First-principles data

N on O's site near the interface of monoclinic HfO2(001) on amorphous SiO2, 0.5 Å into the monoclinic HfO2 from interface 2, at a site bonded to 2 Hf + 1 Si by TASK (remark: one site in one model; a metastable level in HSE06; involves a charge at which the stack's own anions bond to each other; the same calculation in HSE06 missed its lab check) => transition level above valence band of monoclinic HfO2 (+2/0) 0.43 eV